binary-encounter-Bethe (BEB) theory on Hartree-Fock orbitals with an ωB97M-V threshold predicts that gaseous Au(N2) (name: (dinitrogen)gold) (remark: not checked against measurements; Hartree-Fock's electronic state may differ from DFT's) has a total electron-impact ionization cross section at 10 eV of 0.177 Å², a total electron-impact ionization cross section at 12 eV of 0.455 Å², a total electron-impact ionization cross section at 15 eV of 1.51 Å², a total electron-impact ionization cross section at 20 eV of 3.29 Å², a total electron-impact ionization cross section at 30 eV of 5.97 Å² and a total electron-impact ionization cross section at 50 eV of 8.18 Å².